Simulation summary

Within hybrid DFT (HSE06), TeS<sub>2</sub> (No. 164) is found to have a computed monolayer energy gap of 1.06 eV.
Within r2SCAN+rVV10, the (210) surface plane of HfBa<sub>2</sub>Te<sub>2</sub>S<sub>2</sub> (No. 139) (outermost layer HfBa2Te2S2, subsurface HfBa2Te2S2) is found to have a surface energy per unit area of 0.72 J m⁻².
Aluminum replacing hafnium adjacent to tantalum replacing hafnium in monoclinic HfO<sub>2</sub> was studied in DFT (r2SCAN), where its binding energy for (Al<sub>Hf</sub>–Ta<sub>Hf</sub>)<sup>1+</sup> formed from Al<sub>Hf</sub><sup>0</sup> + Ta<sub>Hf</sub><sup>1+</sup> (positive = bound) equals 0.20 eV, its binding energy for (Al<sub>Hf</sub>–Ta<sub>Hf</sub>)<sup>0</sup> formed from Al<sub>Hf</sub><sup>1-</sup> + Ta<sub>Hf</sub><sup>1+</sup> (positive = bound) equals 0.40 eV, its binding energy for (Al<sub>Hf</sub>–Ta<sub>Hf</sub>)<sup>1-</sup> formed from Al<sub>Hf</sub><sup>1-</sup> + Ta<sub>Hf</sub><sup>0</sup> (positive = bound) equals 0.14 eV and its binding energy for (Al<sub>Hf</sub>–Ta<sub>Hf</sub>)<sup>2-</sup> formed from Al<sub>Hf</sub><sup>1-</sup> + Ta<sub>Hf</sub><sup>1-</sup> (positive = bound) equals -0.07 eV.
Within r2SCAN+rVV10 with HSE06 band edges, a nitrogen-site vacancy in C<sub>10</sub>H<sub>8</sub>Dy<sub>2</sub>N<sub>4</sub>O<sub>14</sub>S (No. 15) (8f lattice site located at 0.11, 0.29, 0.11) (remark: 4f levels left out) is found to have a (1+/0) CTL above the VBM of 0.94 eV, a (1+/0) CTL below the CBM of 3.57 eV, a (0/1-) CTL above the VBM of 3.37 eV and a (0/1-) CTL below the CBM of 1.15 eV.
N on O's site in rhombohedral LaOF (R-3m) (in the growth that favours it most) was studied in r2SCAN with HSE06 band edges, where its E<sub>form</sub> (E<sub>F</sub> at midgap) equals 1.06 eV.
The (101) surface plane of CoYC (No. 131) (outermost layer Co, subsurface Y and, on the other side, outermost layer Y, subsurface CoC<sub>2</sub>) was studied in DFT (r2SCAN), where its surface energy averaged over both terminations equals 1.92 J m⁻² and its average isotropic surface stress (positive = tensile) equals 1.2 N/m.
Within hybrid DFT (HSE06), a cadmium-on-potassium antisite in CdKSb (No. 129) is found to have a (1+/0) CTL above the VBM of 0.35 eV and a (1+/0) CTL below the CBM of 0.03 eV.
Within hybrid DFT (HSE06), sulfur replacing nitrogen adjacent to a boron-site vacancy in cubic BN (remark: shallow levels aren't counted) is found to have a most positive stable net charge of 1 e and a q<sub>min</sub> (most negative stable charge) of -2 e.
The (100) surface plane of AlSiP<sub>3</sub> (No. 62) (outermost layer 3 P, subsurface Al<sub>2</sub>Si<sub>2</sub>, from the bulk band edges) was studied in hybrid DFT (HSE06), where its E<sub>vac</sub> − E<sub>VBM</sub> equals 5.78 eV.
Within r2SCAN with HSE06 band edges, an oxygen-site vacancy in Ca<sub>5</sub>B<sub>3</sub>O<sub>9</sub>F (No. 8) (4b site (0.43, 0.23, 0.24), under growth conditions most favorable to the defect) (remark: further charges may be stable) is found to have a formation energy E<sub>f</sub> of the defect with charge +2 for a Fermi level at the top of the valence band of -4.68 eV, a formation energy E<sub>f</sub> of the defect with charge +1 for a Fermi level at the top of the valence band of -1.74 eV and a formation energy E<sub>f</sub> of the defect with charge 0 for a Fermi level at the top of the valence band of 1.72 eV.
Within hybrid DFT (HSE06), calcium replacing aluminum adjacent to lanthanum replacing aluminum in alpha-Al<sub>2</sub>O<sub>3</sub> is found to have a binding energy for Fermi level at the valence band maximum (positive = bound) of -0.18 eV, a binding energy for Fermi level in the middle of the gap (positive = bound) of 0.19 eV, a binding energy for Fermi level at the conduction band minimum (positive = bound) of 0.19 eV and a binding energy for neutral defects (positive = bound) of 0.73 eV.
A zinc-on-tellurium antisite in BeZn<sub>3</sub>Te<sub>4</sub> (No. 215) was studied in r2SCAN+rVV10 with HSE06 band edges, where its ZPL position for electron capture by a center of charge 0 equals 1.43 eV, its lattice relaxation energy for electron capture by the 0 charge state equals 0.35 eV, its average phonon energy for electron capture in charge state 0 equals 26 meV, its lower bound on the Huang–Rhys factor S for electron capture in charge state 0 equals 13.5, its classical NMP barrier (e⁻ capture, initial charge state 0) equals 0.83 eV and its emission peak energy for radiative electron capture in charge state 0 equals 1.08 eV.